AuNiSn6 [C2/m]; r2SCAN+rVV10+SOC (remark: doubtful); mean density of states in a window of roughly ±0.4 eV centred on EF: 0.447 states/eV per atom